Simulation summary

compound  space group  theory  conduction-band effective mass [m0]
ZnBeTe2  Pmc2_1  r2SCAN+rVV10  0.33
La(CN2)Br  P2_1/m  DFT (r2SCAN)  2.50